Simulation summary

* ScAg4 (space group I4/m), (110) surface, 13.8 Å film: r2SCAN E_vac − E_F 4.21 eV
* orthorhombic Ru2LaGeN (100) (space group Cmcm), 3.9 Å slab: HSE06 E_vac − E_F 3.87 eV
* rhombohedral InAuPd (11-20) (space group R-3m), 8.8 Å slab: LDA E_vac − E_F 4.73 eV
* LaPd4In2, (101) film, about 9 Å thick (on the ordered crystal's own axes): r2SCAN E_vac − E_F 4.42 eV
* Zr2S3 (space group C2/m), (010) surface, 5.4 Å film: LDA E_vac − E_F 4.68 eV
* orthorhombic GaIn4Te4Se (100) (space group Imm2), 8.5 Å slab: BEEF-vdW E_vac − E_F 4.67 eV
* orthorhombic TiWO4 (100) (space group P21212), 11.6 Å slab: LDA E_vac − E_F 5.56 eV
* tetragonal Cu2CaP2 (100) (space group P4/nmm), 7.9 Å slab: PBEsol E_vac − E_F 4.24 eV
* trigonal MoNbTi (11-20) (space group P3m1), 11.2 Å slab: optB88-vdW E_vac − E_F 4.16 eV
* tetragonal Al2Rh3W (110) (space group P4/mmm), 12.1 Å slab: vdW-DF-cx E_vac − E_F 4.61 eV
* tetragonal Cu2Pd3 (110) (space group P4/mmm), 7.7 Å slab: PBEsol E_vac − E_F 5.13 eV
* PtVSe3Te, I on the Se site (site 3 of 3) in a sheet, 16.7% I doping: WC E_vac − E_F 4.80 eV
* Ni2AuIn (space group P6mm), (10-10) surface, 5.8 Å film: HSE06 E_vac − E_F 4.29 eV
* RuWV4, (110) surface slab, around 8 angstroms thick, outermost ruthenium swapped out for iron: r2SCAN E_vac − E_F 4.74 eV
* orthorhombic In3Ir2TiZr2 (010) (space group Amm2), 6.4 Å slab: r2SCAN E_vac − E_F 4.09 eV
* hexagonal NiFeGe (11-20), 8.0 Å slab: r2SCAN (remark: not the ground state) E_vac − E_F 4.75 eV
* MgHf2Ir3 (space group P4/mmm), (101) surface, 9.0 Å film: HSEsol E_vac − E_F 3.64 eV
* monoclinic MoW8Nb2 (100) (space group C2/m), 15.6 Å slab: r2SCAN+SOC E_vac − E_F 3.83 eV
* tetragonal WHf2Si2 (100) (space group P4/mbm), 9.9 Å slab: r2SCAN E_vac − E_F 4.11 eV
* cubic CoRuY2 (110) (space group Fm-3m), 11.8 Å slab: r2SCAN (remark: doubtful) E_vac − E_F 3.41 eV
* hexagonal Ni4LaCaGe2 (11-20) (space group P-6m2), 10.2 Å slab: LDA E_vac − E_F 3.68 eV
* Sn3Ba, (0001) surface slab, around 8 angstroms thick, outermost tin swapped out for lead: r2SCAN E_vac − E_F 3.55 eV
* hexagonal ordered CaMg1.5Zn0.5 (10-10) (space group P63/mmc), 10.6 Å slab: HSE06 E_vac − E_F 3.19 eV
* tetragonal Ga2ZnMgSr (100) (space group I-4m2), 8.7 Å slab: PBEsol E_vac − E_F 3.55 eV
* Ni2AgCu5 (space group Pmm2), (110) surface, 4.2 Å film: r2SCAN+rVV10 E_vac − E_F 4.97 eV
* orthorhombic FeNbGe (001) (space group Pnma), 10.5 Å slab: r2SCAN E_vac − E_F 4.11 eV
* tetragonal CuAg9 (110) (space group P4/mmm), 6.1 Å slab: r2SCAN E_vac − E_F 4.34 eV
* monoclinic Zn3Ni4Mn2 (001) (space group C2/m), 22.1 Å slab: HSE06 (remark: doubtful) E_vac − E_F 3.98 eV
* monoclinic Cu2I3 (010) (space group Cc), 12.3 Å slab: r2SCAN+SOC E_vac − E_F 5.81 eV
* BaNiCu2 (space group R3m), (11-20) surface, 6.3 Å film: MS0 E_vac − E_F 2.93 eV
* SnPd2Y, (110) surface slab, with a thickness of about 7 Å: HSE06 E_vac − E_F 3.56 eV
* orthorhombic Ni2LaGeN (100) (space group Cmcm), 7.3 Å slab: vdW-DF-C09 E_vac − E_F 3.45 eV